Simulation summary

| compound | space group | system | functional | EA [eV] |
|---|---|---|---|---|
| RbTlO | P4/nmm | (100) surface plane, d_slab = 12.7 Å | PBE | 2.9 |